Crystal  Symmetry  Case  Theory  Remark  Result
tetragonal Mg-Au-Pd compound MgAuPd2  P4/mmm, #123  -  DFT-PBEsol  -  density of states within about 0.2 eV of the Fermi energy 0.591 states/eV per atom; mean magnitude of the group velocity on the Fermi surface 4.752 10⁵ m/s; G_Hill 53.55 GPa; VRH Young's modulus 143.4 GPa; elastic modulus C11 190.0 GPa; elastic modulus C12 114.9 GPa
D022 NbAl3  I4/mmm  -1.5% uniaxial strain along [100]  DFT-PBEsol  -  density of states within about 0.2 eV of the Fermi energy 0.158 states/eV per atom; mean magnitude of the group velocity on the Fermi surface 2.965 10⁵ m/s; E_strain 2.391 meV/atom; σ_uniaxial (tensile > 0) -3.273 GPa
orthorhombic titanium tantalum palladium silicide TiTaPd2Si2  Amm2, #38  -  HISS+SOC  -  density of states within about 0.2 eV of the Fermi energy 0.412 states/eV per atom
hexagonal molybdenum tantalum selenide MoTaSe4  P-6m2, #187  -  DFT (LDA)  -  density of states within about 0.2 eV of the Fermi energy 0.455 states/eV per atom
tetragonal Be-Cd-Sn-Bi compound BeCdSn2Bi4  I-4, #82  -  DFT-HSE06  -  density of states within about 0.2 eV of the Fermi energy 0.030 states/eV per atom
trigonal Hf2ZrSeTe5  P3m1, #156  8 GPa  HISS+SOC  -  density of states within about 0.2 eV of the Fermi energy 0.190 states/eV per atom
orthorhombic Hf-Zr-Pt-Zn compound HfZr2Pt3Zn3  Amm2, #38  -  DFT-HSE06  -  density of states within about 0.2 eV of the Fermi energy 0.477 states/eV per atom
tetragonal SrPtGe2Si  I4mm, #107  -  HSEsol  -  density of states within about 0.2 eV of the Fermi energy 0.293 states/eV per atom
orthorhombic tantalum titanium carbide TaTiC2  Pmmn, #59  -  DFT-PBEsol  -  density of states within about 0.2 eV of the Fermi energy 0.297 states/eV per atom; G_Hill 220.7 GPa; VRH Young's modulus 532.8 GPa; ν_VRH 0.207; longitudinal sound speed in the polycrystalline material 7.721 km s⁻¹; transverse acoustic velocity vT in polycrystalline form 4.692 km s⁻¹
tetragonal tantalum nickel copper silicide TaNiCuSi2  I-4m2, #119  -  SG4  -  density of states within about 0.2 eV of the Fermi energy 0.217 states/eV per atom; G_Hill 75.01 GPa; VRH Young's modulus 200.4 GPa; elastic modulus C11 260.8 GPa; elastic modulus C12 188.7 GPa; elastic modulus C13 159.3 GPa
tetragonal Co-Rh-Au compound CoRh2Au  I-4m2, #119  -  DFT-PBEsol  -  density of states within about 0.2 eV of the Fermi energy 1.741 states/eV per atom; mean magnitude of the group velocity on the Fermi surface 2.244 10⁵ m/s; spin polarisation of the electronic states near the Fermi level -12.12 %; G_Hill 95.93 GPa; VRH Young's modulus 251.8 GPa; elastic modulus C11 306.4 GPa
rhombohedral zirconium indium arsenide Zr2InAs  R3m, #160  -  DFT-HSE06  -  density of states within about 0.2 eV of the Fermi energy 0.443 states/eV per atom; mean magnitude of the group velocity on the Fermi surface 4.334 10⁵ m/s
tetragonal zinc zirconium nitride ZnZr3N4  I4/mmm, #139  -  OFR2  -  density of states within about 0.2 eV of the Fermi energy 0.239 states/eV per atom
BaPtZn  P63/mmc  -  r2SCAN-L  doubtful  density of states within about 0.2 eV of the Fermi energy 0.455 states/eV per atom
orthorhombic La-V-Co-Ir compound LaV2CoIr  Cmcm, #63  lattice parameters set to LaTi2CoIr values  DFT-HSE06  -  density of states within about 0.2 eV of the Fermi energy 0.635 states/eV per atom
trigonal Pd-Ag-Cu compound PdAgCu  P3m1, #156  -  r2SCAN+D3(BJ)  -  density of states within about 0.2 eV of the Fermi energy 0.368 states/eV per atom; mean magnitude of the group velocity on the Fermi surface 7.971 10⁵ m/s; Drude ħω_p (rms average over x, y and z) 6.828 eV; ωp (basal plane) 7.020 eV; Drude plasma energy ħω_p along the c axis 6.426 eV; ρ × λ (directional average) 9.252 10⁻¹⁶ Ω m²